Calculated properties

## H4Si3O4 (space group P21/c)
r2SCAN+D4 results
exfoliation energy: 10.0 meV/Å²

## tungstenite (tungsten(IV) sulfide) (space group No. 194)
vdW-DF3-opt2 results
exfoliation energy: 23.8 meV/Å²